Simulation summary

compound  symmetry  theory  computed band gap [eV]
strontium tellurate  No. 60  r²SCANh  4.2
La2RbAsS2  No. 164  HSE  1.6
KIO  Cmcm  HSE  2.6
aluminum tetraoxycarbide  No. 36  HSE  5.2